Calculated properties

tetragonal MgIn2Se4 (#111)
functional: r²SCAN
atomic volume: 28.7 Å³ per atom